Computed values

r2SCAN+rVV10 run on rubidium yttrium uranium telluride Rb2YUTe4 (P2/m) finished: me*[010] = 0.28 m_e, electron effective mass me* at 7° to [101] = 0.58 m_e, effective mass of electrons in the [10−1] direction = 1.4 m_e
r2SCAN+U run on Co3AsO8 (C2/m) finished: electron effective mass along a direction 13° from the reciprocal axis c* = 3.3 m_e, me* (13° from [100]) = 4.0 m_e, me*[010] = 5.2 m_e
r2SCAN run on lanthanum iron tin sulfide La6FeSn2S14 (P3) finished: effective mass of electrons in the (001) plane = 36 m_e, conduction-band effective mass along c = 4.2 m_e
r2SCAN+rVV10 run on LiAgUTe3 (Cmcm) finished: conduction-band effective mass along c = 1.5 m_e, conduction-band effective mass along a = 1.7 m_e, me*[010] = 7.4 m_e
r2SCAN+rVV10 run on C7H9BrCuN (C2/c) finished: electron effective mass along a direction 25° from the reciprocal axis c* = 1.6 m_e, me*[010] = 2.0 m_e, electron effective mass me* at 4° to [10−1] = 2.6 m_e
r2SCAN+rVV10 run on ZnN4H8Cl2 (C2/m) finished: electron effective mass me* at 19° to [101] = 0.52 m_e, me*[010] = 0.55 m_e, electron effective mass me* at 23° to [10−1] = 1.4 m_e
r2SCAN+rVV10 run on KMgAlSb2 (C2/m) finished: me*[010] = 0.11 m_e, me* (14° from [100]) = 1.4 m_e, electron effective mass along a direction 14° from the reciprocal axis c* = 3.8 m_e
r2SCAN run on radium iridium fluoride RaIrF6 (R-3m) finished: effective mass of electrons in the (001) plane = 41 m_e, conduction-band effective mass along c = 26 m_e
r2SCAN+U run on MoPO4 (Cmcm) finished: conduction-band effective mass along c = 1.1 m_e, me*[010] = 1.2 m_e, conduction-band effective mass along a = 1.3 m_e
r2SCAN+U+rVV10 run on MnHCO3 (P21/c) finished: conduction-band effective mass along a = 3.6 m_e, electron effective mass perpendicular to the ab plane = 9.8 m_e, me*[010] = 14 m_e
r2SCAN+U run on ErCrTeO6 (P-31c) finished: effective mass of electrons in the (001) plane = 0.80 m_e, conduction-band effective mass along c = 1.0 m_e
r2SCAN+rVV10 run on C17H12F4O (P-1) finished: electron effective mass along a direction 8° from the reciprocal axis c* = 5.8 m_e, electron effective mass me* at 15° to [1−10] = 19 m_e
r2SCAN+rVV10 run on Sr4PSe2Cl (I4/mmm) finished: effective mass of electrons in the (001) plane = 0.37 m_e, conduction-band effective mass along c = 0.52 m_e
r2SCAN+U run on VOF (C2) finished: effective mass of electrons at an angle of 9° to the normal of the (100) plane = 5.2 m_e, me*[010] = 6.2 m_e, electron effective mass at 9° from the c axis = 11 m_e
r2SCAN run on Ba2Ag2F7 (C2/m) finished: electron effective mass me* at 17° to [10−1] = 19 m_e, me*[010] = 23 m_e
r2SCAN run on manganese tin sulfide MnSn3S6 (P21/m) finished: me*[010] = 0.66 m_e, effective mass of electrons at an angle of 3° to the normal of the (100) plane = 0.77 m_e, electron effective mass at 3° from the c axis = 2.2 m_e
r2SCAN+rVV10 run on sodium thallium actinium bromide Na2TlAcBr6 (R3) finished: effective mass of electrons in the (001) plane = 1.7 m_e, conduction-band effective mass along c = 1.9 m_e
r2SCAN+rVV10 run on C6H9NO4 (P212121) finished: conduction-band effective mass along a = 2.0 m_e, conduction-band effective mass along c = 6.1 m_e, me*[010] = 13 m_e
r2SCAN run on lithium silver tin chloride LiAgSnCl6 (P-31c) finished: effective mass of electrons in the (001) plane = 0.63 m_e, conduction-band effective mass along c = 0.60 m_e
r2SCAN run on GdDyZn2As2O2 (P4mm) finished: effective mass of electrons in the (001) plane = 0.30 m_e, conduction-band effective mass along c = 1.2 m_e
r2SCAN run on Mg3B7O13F (R3c) finished: effective mass of electrons in the (001) plane = 0.76 m_e, conduction-band effective mass along c = 0.77 m_e
r2SCAN run on FrAgGeO3 (C2/m) finished: electron effective mass along a direction 11° from the reciprocal axis c* = 0.42 m_e, me*[010] = 0.58 m_e, me* (11° from [100]) = 0.74 m_e
r2SCAN+rVV10 run on C12H14N4O4 (P-1) finished: conduction-band effective mass along a = 1.6 m_e, me* at 3° from the (010) plane normal = 19 m_e
r2SCAN run on copper platinum sulfide CuPt2S4 (P2/m) finished: me* (2° from [100]) = 0.26 m_e, electron effective mass along a direction 2° from the reciprocal axis c* = 0.29 m_e, me*[010] = 0.50 m_e
r2SCAN run on BeP2O6 (C2221) finished: conduction-band effective mass along a = 0.57 m_e, conduction-band effective mass along c = 0.60 m_e, me*[010] = 0.60 m_e
r2SCAN run on tetragonal KSbF6 (P42/mcm) finished: effective mass of electrons in the (001) plane = 0.91 m_e, conduction-band effective mass along c = 0.97 m_e
r2SCAN run on barium neptunium molybdenum oxide BaNpMoO6 (P312) finished: effective mass of electrons in the (001) plane = 16 m_e, conduction-band effective mass along c = 4.2 m_e
r2SCAN run on LaTeO4Cl (C2/m) finished: me*[010] = 0.85 m_e, electron effective mass me* at 9° to [101] = 2.4 m_e, electron effective mass me* at 14° to [10−1] = 4.2 m_e
r2SCAN run on beryllium zinc hydride Be2ZnH6 (Ibam) finished: conduction-band effective mass along a = 0.32 m_e, conduction-band effective mass along c = 0.73 m_e, me*[010] = 1.4 m_e
r2SCAN run on NpOF (Pmmn) finished: me*[010] = 2.1 m_e, conduction-band effective mass along a = 5.8 m_e, conduction-band effective mass along c = 9.7 m_e
r2SCAN run on InGeSbO6 (P42nm) finished: effective mass of electrons in the (001) plane = 0.25 m_e, conduction-band effective mass along c = 0.21 m_e
r2SCAN run on francium beryllium sulfide Fr2Be3S4 (Ibam) finished: me*[010] = 0.44 m_e, conduction-band effective mass along a = 0.44 m_e, conduction-band effective mass along c = 0.59 m_e